Simulation summary

formula  symmetry  case  theory  remark  specific surface energy [J/m²]
Au3Sn2  Fdd2  (010) surface, 3.5 Å film  TM  doubtful: it includes the strain energy of another functional's geometry  0.88
hexagonal La3MnGa3Ge2  P-62m  (10-10)-oriented surface, 18.7 Å slab  DFT (PBEsol)  not the ground state  1.06
orthorhombic Ir5Pt  Cmmm  (100)-oriented surface, 7.7 Å slab  DFT (PBEsol)  -  3.14
hexagonal Ti3Ni3GeSi2  P-62m  (10-10)-oriented surface, 15.8 Å slab  r2SCAN meta-GGA  -  2.79
tetragonal Ba3Lu2O6  I4/mmm  (101)-oriented surface, 12.6 Å slab  WC  doubtful: it includes the strain energy of another functional's geometry  0.80
trigonal Fe2Al  P-3m1  (0001)-oriented surface, 10.2 Å slab  DFT-LDA  -  3.18
orthorhombic Y2GeSb  Cmcm  (001)-oriented surface, 8.2 Å slab  PET-OMAD-S (machine-learned potential)  -  1.04
tetragonal Mn4Fe2PtNi3  P4mm  (110)-oriented surface, 6.0 Å slab  PET-OMat-S (machine-learned potential)  -  2.05